compound  system  theory  remark  areal density of contacts between oxygen in the film and titanium in the electrode [per nm²]  closest O(film)···Ti(electrode) contact [Å]  mean contact distance between the film's oxygen and the electrode's titanium atoms [Å]  areal density of contacts between nitrogen in the film and titanium in the electrode [per nm²]  closest N(film)···Ti(electrode) contact [Å]  mean contact distance between the film's nitrogen and the electrode's titanium atoms [Å]
short-circuited TiN(111)/Pca2_1-Hf₀.₅Zr₀.₅O₂(001)/TiN(111) heterostructure with each electrode terminated by its Ti plane  8 cation planes thick, ordered alloy, rock-salt TiN strained to fit the film, abrupt single-domain model, polarization counted from cubic fluorite, with 1/2 N added for each outermost cation at its top interface, polarized toward the top interface, at the interface that the polarization points toward  r2SCAN+rVV10  not checked against measurements; the film reconstructed here  22.7  2.03  2.17  11.4  2.06  2.15